DFT results

Task: estimate the r²SCAN+rVV10 result for BiSnNb2S4 (P-3m1).
Answer: density ρ 6.26 g/cm³, energy above the lowest-energy combination of other phases 50 meV per atom, E_coh 4.93 eV per atom and N(E_F) 0.39 per eV per atom

Task: estimate the r²SCAN+rVV10 result for AlZnHgCuTe₄ (I-4).
Answer: density ρ 6.20 g/cm³, energy above the lowest-energy combination of other phases 6 meV per atom and E_coh 2.91 eV per atom

Task: estimate the r²SCAN result for Zr₃PS₄ (R-3m).
Answer: density ρ 3.97 g/cm³, energy above the lowest-energy combination of other phases 16 meV per atom, E_coh 5.75 eV per atom and N(E_F) 0.16 per eV per atom

Task: estimate the r²SCAN result for Ta₄Hf₃ScBa₈O₂₄ (P3m1).
Answer: density ρ 7.96 g/cm³, energy above the lowest-energy combination of other phases 55 meV per atom and E_coh 6.87 eV per atom

Task: estimate the r²SCAN+rVV10 result for Mg8Hg3MoTe12 (P1).
Answer: density ρ 4.99 g/cm³, energy above the lowest-energy combination of other phases 127 meV per atom and E_coh 2.82 eV per atom

Q: What does r²SCAN+rVV10 give for VAl₂Te₄ (R-3m)?
A: The density ρ is 4.91 g/cm³, the energy above the lowest-energy combination of other phases is 1 meV per atom and the E_coh is 3.76 eV per atom.

Q: What does r²SCANh give for PtAgO₃ (Cmcm)?
A: The density ρ is 9.96 g/cm³ and the energy above the lowest-energy combination of other phases is 90 meV per atom.

Q: What does r²SCAN give for Nb₂O₅ (Pnma)?
A: The density ρ is 3.86 g/cm³ and the E_coh is 6.67 eV per atom.
In the lab, Nb2O5 (phase not stated) shows a density of 4.47 g/cm³ (given as specific gravity) and a cohesive energy of 6.85 eV per atom (atomization enthalpy at 298 K, from measured heats, thermochemical cycle).

Q: What does r²SCAN give for V2W2O11 (C2/m)?
A: The density ρ is 5.42 g/cm³, the energy above the lowest-energy combination of other phases is 23 meV per atom and the E_coh is 6.14 eV per atom.

Q: What does r²SCAN give for Au₅MgBa₄ (P2₁/m)?
A: The density ρ is 8.34 g/cm³, the energy above the lowest-energy combination of other phases is 35 meV per atom, the E_coh is 3.43 eV per atom and the N(E_F) is 0.63 per eV per atom.

Task: estimate the r²SCAN result for Pt₂SrO₅ (P4₂/mnm).
Answer: density ρ 9.27 g/cm³, energy above the lowest-energy combination of other phases 77 meV per atom and E_coh 4.67 eV per atom

Q: What does r²SCAN give for Nb₂TiScC₃N (P4/nmm)?
A: The density ρ is 6.19 g/cm³, the energy above the lowest-energy combination of other phases is 33 meV per atom, the E_coh is 7.25 eV per atom and the N(E_F) is 0.25 per eV per atom.

Q: What does r²SCAN+rVV10 give for Rb2Co3Ni6In6Sn5 (R3m)?
A: The density ρ is 6.70 g/cm³, the energy above the lowest-energy combination of other phases is 121 meV per atom, the E_coh is 3.72 eV per atom and the N(E_F) is 0.48 per eV per atom.

Q: What does r²SCAN give for Au₆Ni₁₁Si (P-3)?
A: The density ρ is 13.09 g/cm³, the energy above the lowest-energy combination of other phases is 98 meV per atom, the E_coh is 4.24 eV per atom and the N(E_F) is 0.71 per eV per atom.

Task: estimate the r²SCAN result for ZnLi₂SiC₂ (I-42d).
Answer: density ρ 3.90 g/cm³, energy above the lowest-energy combination of other phases 235 meV per atom and E_coh 4.06 eV per atom

Task: estimate the r²SCAN result for Pb₅Rh₂LiK (I4/mcm).
Answer: density ρ 9.03 g/cm³, energy above the lowest-energy combination of other phases 63 meV per atom, E_coh 3.24 eV per atom and N(E_F) 0.30 per eV per atom

Task: estimate the r²SCAN result for Mo₁₅As₁₁ (Cm).
Answer: density ρ 8.35 g/cm³, energy above the lowest-energy combination of other phases 86 meV per atom, E_coh 4.67 eV per atom and N(E_F) 0.51 per eV per atom

Q: What does r²SCAN give for Al2O3 (C2/c)?
A: The density ρ is 3.64 g/cm³ and the E_coh is 6.42 eV per atom.
In the lab, Al2O3 (phase not stated) shows a density of 3.98 g/cm³ and a cohesive energy of 3060 kJ/mol (enthalpy of atomization).

Q: What does r²SCAN give for TaZnAsO₆ (P2/m)?
A: The density ρ is 7.11 g/cm³ and the E_coh is 5.26 eV per atom.

Task: estimate the r²SCAN result for Sn₄NiLi₄O₁₂ (Pc).
Answer: density ρ 5.48 g/cm³, energy above the lowest-energy combination of other phases 66 meV per atom and E_coh 4.57 eV per atom

Task: estimate the r²SCAN+rVV10 result for Y₅Te₄Se₄ (P2/m).
Answer: density ρ 5.13 g/cm³, energy above the lowest-energy combination of other phases 127 meV per atom, E_coh 5.03 eV per atom and N(E_F) 0.37 per eV per atom

Task: estimate the r²SCAN result for IrNi₂Ge₃ (Cmmm).
Answer: density ρ 9.86 g/cm³, E_coh 4.88 eV per atom and N(E_F) 0.406 per eV per atom

Q: What does r²SCAN give for Hf2ZrAlN (Cmcm)?
A: The density ρ is 9.63 g/cm³, the energy above the lowest-energy combination of other phases is 1 meV per atom, the E_coh is 6.46 eV per atom and the N(E_F) is 0.47 per eV per atom.

Task: estimate the r²SCAN+rVV10 result for MgCaTe₂ (Fd-3m).
Answer: density ρ 4.59 g/cm³, energy above the lowest-energy combination of other phases 34 meV per atom and E_coh 3.70 eV per atom

Task: estimate the r²SCAN result for Zr2TiO6 (P321).
Answer: density ρ 5.11 g/cm³, energy above the lowest-energy combination of other phases 35 meV per atom and E_coh 7.25 eV per atom

Task: estimate the r²SCAN+rVV10 result for Ga₂Ta₂C (P6₃/mmc).
Answer: density ρ 11.18 g/cm³, energy above the lowest-energy combination of other phases 16 meV per atom, E_coh 6.56 eV per atom and N(E_F) 0.29 per eV per atom

Task: estimate the r²SCAN result for ZnScGaTiO6 (P-1).
Answer: density ρ 4.71 g/cm³, energy above the lowest-energy combination of other phases 44 meV per atom and E_coh 5.80 eV per atom

Q: What does r²SCAN+rVV10 give for pyrochlore Ce₂La₂O₇?
A: The density ρ is 6.42 g/cm³ and the E_coh is 7.10 eV per atom.

Task: estimate the r²SCAN result for Pt₅La (P6/mmm).
Answer: density ρ 16.51 g/cm³, energy above the lowest-energy combination of other phases -109 meV per atom, E_coh 6.22 eV per atom and N(E_F) 0.66 per eV per atom

Q: What does r²SCAN+rVV10 give for AlAgP₂S₆ (P2₁)?
A: The density ρ is 3.18 g/cm³, the energy above the lowest-energy combination of other phases is -13 meV per atom and the E_coh is 3.78 eV per atom.

Q: What does r²SCAN give for AlCr₈Ge₂C₄ (P-6m2)?
A: The density ρ is 6.04 g/cm³, the energy above the lowest-energy combination of other phases is 84 meV per atom, the E_coh is 4.63 eV per atom and the N(E_F) is 0.32 per eV per atom.

Task: estimate the r²SCAN result for RhLaSe₃ (Pnma).
Answer: density ρ 7.13 g/cm³, energy above the lowest-energy combination of other phases 4 meV per atom and E_coh 4.82 eV per atom